compound & symmetry & system & lab value & functional & remark & m$_{e}$* [m₀] \\
\hline
ordered AlP$_{0.5}$As$_{0.25}$Sb$_{0.25}$ & Pmm2, #25 & at 1.5 GPa & - & DFT-PBEsol & - & 0.27 \\
InPb2VO6 & Amm2 & - & - & DFT (LDA) & - & 1.24 \\
K3NaCr2O8 & P-3m1 & +2% biaxial strain in the (10-10) plane & - & DFT-PBEsol & - & 4.07 \\
W2Mo2S5Te3 & Cm & -1.5% biaxial strain in the (010) plane & - & PBE+D3(BJ) & doubtful & 0.59 \\
sodium vanadium nitride (Na$_{3}$V$_{6}$N$_{11}$) & P4bm, #100 & +2.4% biaxial strain in the (100) plane & - & DFT-r2SCAN & - & 1.73 \\
sphalerite-type CdTe & - & at 1 GPa & CdTe (F-43m) at ambient pressure: electron mass = 0.11 m_e (298 K) & DFT-PBE & - & 0.06 \\
yttrium lutetium oxide (YLuO$_{3}$) & R32, #155 & +2% biaxial strain in the (11-20) plane, other dimensions held & - & DFT-PBE & - & 0.41 \\
Sc5AlN6 & P31m & on the lattice of In5AlN6 & - & DFT-PBEsol & - & 1.59 \\
ordered SnS$_{1.5}$Se$_{0.5}$ & Pmc2$_{1}$, #26 & +2.4% uniaxial strain along [010], other dimensions held & - & PBE+D3(BJ) & - & 0.34 \\
HfO$_{4}$Si & R-3m, #166 & +1.5% biaxial strain in the (0001) plane, other dimensions held & - & DFT-r2SCAN & - & 0.65 \\
ordered Ga$_{0.8}$Al$_{0.2}$P & R3m, #160 & -2.25% biaxial strain in the (0001) plane & - & DFT (LDA) & - & 0.35 \\
KInClBr & Amm2 & - & - & optB88-vdW & - & 0.37 \\